compound; symmetry; case; functional; anharmonicity measure σ^A at 300 K without zero-point motion (SCPH, machine-learned potential)
silver indium sulfide (AgInS2); R-3m; temperature: 300; PET-MAD, anharmonic (SCPH), on a structure that the potential relaxed and DFT didn't; 0.35